alpha-BiBr
functional: r²SCAN+rVV10
stiffness matrix element C11: 22.3 GPa
stiffness matrix element C12: 18.6 GPa
stiffness matrix element C13: 9.6 GPa
stiffness matrix element C22: 56.4 GPa
stiffness matrix element C23: 7.6 GPa
stiffness matrix element C33: 31.4 GPa

La4Ti3O12 (P-1)
functional: r²SCAN shifted to the HSE06 gap
index of refraction at 589 nm for light polarized 57° from the c-axis: 2.06
refractive index at 589 nm in a direction 21° from the a axis: 2.12
principal refractive index at 589 nm (37° from b): 2.13

AuGa2Ni2 (P4/mbm, no. 127)
functional: r²SCAN
L* (CIELAB colour): 78
CIELAB a*: -5
CIELAB b*: 4
C* (CIELAB color): 6

H2KO4P (P2/c, no. 13)
functional: r²SCAN
E_f: -1.93 eV/atom
measured: H2KO4P (I-42d): formation enthalpy = -2.0318 eV/atom (298 K)

GaNi2O7Sr2Y (Ima2, no. 46)
functional: r²SCAN+U
largest on-site spin moment (sphere-integrated): 1.61 μB
energy difference E_non-AM − EAM between the most stable non-altermagnetic and altermagnetic orders: -1.9 meV per magnetic atom

BaCa2In2Sr (P-3m1, no. 164)
functional: r²SCAN
Vzz at the In nucleus: 9.99 ×10²¹ V/m²
η of the EFG at In: 0.00
In NQCC (absolute value): 187 MHz
highest-frequency In NQR line: 31.1 MHz

AgC2GaNb4 (P-6m2, no. 187)
functional: r²SCAN
worst-axis resistivity scaling figure of merit ρ0 × λ: 64.4 ×10⁻¹⁶ Ω m²

CuAu2F6 (C2/c)
functional: r²SCAN
magnetic moment per atom: 0.00 μB/atom

Ba2Mg4Ge3Bi (P-4m2)
functional: r²SCAN
Bi NQCC (absolute value): 591 MHz
highest-frequency Bi NQR line: 98.5 MHz

Cs3InS3 (C2/m, no. 12)
functional: r²SCAN+rVV10
Vzz at the In nucleus: 11.1 ×10²¹ V/m²
η of the EFG at In: 0.48
In NQCC (absolute value): 208 MHz
highest-frequency In NQR line: 33.9 MHz

CrNbPd14 (P4/mmm, no. 123)
functional: r²SCAN
mean Bader basin volume V_Bader of Nb: 12.3 Å³
mean Bader basin volume V_Bader of Cr: 10.5 Å³
mean Bader basin volume V_Bader of Pd: 15.5 Å³

α-Mn2O7V2
functional: r²SCAN+U
stiffness matrix element C11: 181 GPa
stiffness matrix element C12: 54.6 GPa
stiffness matrix element C13: 68.6 GPa
stiffness matrix element C22: 114 GPa
stiffness matrix element C23: 58.4 GPa
stiffness matrix element C33: 131 GPa

LaZn2Si2 (I4/mmm)
functional: r²SCAN
calculated E_gap: 0.00 eV

Ca2Cu2SbP (P-6m2)
functional: HSE
calculated E_gap: 0.18 eV

O12Te3W (P2, no. 3)
functional: HSE
calculated E_gap: 3.51 eV

K2LaS4Y (P2/m, no. 10)
functional: HSE
calculated minimum direct band gap: 3.34 eV
calculated band gap including spin-orbit coupling: 3.29 eV